Calculated properties

bare Mo(110), reaction Hf(NMe2)4 → C8H23HfN4* + H* (by C-H scission; Hf(NMe2)4 = tetrakis(dimethylamido)hafnium) at a full inhibitor layer of butanethiol (bound by BuSH → C4H9S* + ½ H2; 5.9 per nm²), less one molecule per cell,, 1.54 nm² cell / rev-vdW-DF2//r2SCAN+rVV10 (remark: not checked against measurements; a product has no bond to the surface, and might desorb) / ΔE, separated reactants → adsorbed products: 0.41 eV
α-quartz SiO2 (P3221), interstitial Ag / HSE06 / minimum Ag–O interatomic distance in charge state +2: 2.06 Å / minimum Ag–O interatomic distance in charge state +1: 2.23 Å / minimum Ag–Si interatomic distance in charge state -1: 2.36 Å
Ag substituting for Ti at the (011) twin boundary in C54 TiSi2, one solute atom per 1.13 nm², with a the shortest axis and c the longest / r2SCAN (remark: not checked against measurements) / energy change on moving the solute from a substitutional site in bulk TiSi2 to the most stable segregation site: -0.53 eV
gas-phase ion-pair formation e⁻ + SiMe3(iPr) → SiMe2(iPr)⁺ + CH3⁻ + e⁻ / r2SCAN-D4//ωB97X-D3(BJ) (remark: not checked against measurements) / minimum energy thermochemically required for the reaction at 0 K: 9.92 eV
ZrO2 (polar orthorhombic Pca2₁) doped with Bi on 6.25% of the cation sublattice and charge-balanced by vacancies on 1.56% of O sites, zero pressure, single Zr30Bi2O63 SQS realization, lowest switching path found with all atoms free to move independently, 32 f.u. / r2SCAN (remark: not checked against measurements) / switching barrier E_b: 34.0 meV per formula unit
dimer-reconstructed (100) face of Si0.5Ge0.5 with OH bound to each dimer's silicon atom and H to its germanium partner, alternating sides along the row, etch step (*Ge)(*GeH)(*Si)Si(OH) + HBr(g) → (*Ge)(*GeH)(*Si)SiBr + H2O(g) (HBr replacing OH), Si site with initial bond lengths Si–O 1.66 Å, Si–Si 2.36 Å, Si–Ge 2.40 and 2.47 Å, cleavage of the 1.66 Å bond, 1.22 nm² surface cell / transition-state theory on r2SCAN+rVV10 (remark: this method missed its lab check on barriers; one random arrangement of the alloy) / log10(r/s⁻¹) for barrier crossing per vacant site from the gas at 1 Torr and 25 °C: -3.4 / log10(r/s⁻¹) for barrier crossing per vacant site from the gas at 1 Torr and 250 °C: -1.1 / log10(r/s⁻¹) for barrier crossing per vacant site from the gas at 1 Torr and 600 °C: 0.2 / base-10 logarithm of the first-order rate constant in s⁻¹ for reaction of the adsorbed reactant at 25 °C: -0.4 / base-10 logarithm of the first-order rate constant in s⁻¹ for reaction of the adsorbed reactant at 250 °C: 5.0 / base-10 logarithm of the first-order rate constant in s⁻¹ for reaction of the adsorbed reactant at 600 °C: 7.9
diamond cubic Si (Fd-3m), v_Si-Sb_Si, charge 0, spin 1/2, about Cs symmetry, nucleus: Si with 4 Si at 2.35 to 2.36 Å, 3.83 Å from the atom with the most spin, mean of 2 alike / HSE06 (remark: the ground state is unsure; the isotropic part lacks core polarization) / ²⁹Si principal hyperfine coupling constant (smallest in magnitude): -21.0 MHz / ²⁹Si hyperfine parameter A_2 (principal values ordered by magnitude): -21.9 MHz / ²⁹Si HF tensor principal value A_ii (largest in magnitude): -35.3 MHz
a-Al2O3 (7.2 OH/nm²), reaction SiMe2(C2H4CF3)(NMe2) → SiMe2(C2H4CF3)* + NMe2* (SiMe2(C2H4CF3)(NMe2) = (dimethylamino)dimethyl(3,3,3-trifluoropropyl)silane), 10 Pa gas pressure, 1.11 nm² cell / transition-state theory on r2SCAN+rVV10 (remark: this method missed its lab check on sticking probabilities; crowded by its periodic images; one patch of a glass that a learned potential made; other bonds change too; the slab has a lower form; with estimated vibrations) / log10 of the pre-exponential factor for the reaction from the adsorbed state in s⁻¹ at 250 °C: 11.5 / log10 of the surface reaction rate constant relative to the adsorbed state, k in s⁻¹, T = 250 °C: -3.4
intermediate of the gas-phase reaction SiCl(CH3)3 + Si(NH2)4 → Si(CH3)3(NH2) + SiCl(NH2)3, singlet, whose only reacting bonds are the old Si-N and the new Si-N; second reactant: a molecular model of an amino group; surface modeled: silicon nitride / ωB97X-D3(BJ) / r(Si–Cl) for the bond made in the reaction: 3.41 Å / Mayer bond index of the Si-Cl bond that the reaction creates: 0.11
substitution step from [Hf(OH)4(H2O)2] + C4H6O6 to [Hf(C4H3O6)(OH)(H2O)4] + H2O in water, ligand, in any protonation state: L-tartrate / r2SCAN-D4/SMD//B3LYP-D4 with 12 explicit outer waters (remark: not checked against measurements, and ωB97M-V/SMD's mean absolute error on binding constants is 1.8 log units) / decadic logarithm of K_eq at 25 °C: 8.8
(La, Ta) co-doped TiO2 in the α-PbO2 structure (1 La and 1 Ta on Ti sites per 8 f.u.), relaxed to zero stress, lowest-energy configuration sampled / r2SCAN+rVV10 (remark: this method missed its lab check; the rutile cell is partly reconstructed; the α-PbO2-type cell is partly reconstructed; these methods wrongly put other TiO2 phases below rutile; the α-PbO2-type cell's phonons weren't tested) / energy with the rutile phase taken as zero: -138.7 meV per formula unit
Al3Sc (Pm-3m), Zr on Sc's site at the antiphase boundary on (111), displacement vector 1/2[1-10] / r2SCAN / zirconium Bader net charge at the nearest site to the fault plane: 0.80 e / shortest interatomic distance from Zr at the site adjacent to the fault plane (closest site): 2.803 Å / Bader charge on Zr in the bulk-like region far from the fault: 0.85 e / nearest-neighbor distance of Zr far from the fault: 2.899 Å / defect relaxation volume away from the fault, in the bulk-like region: -0.3 Å^3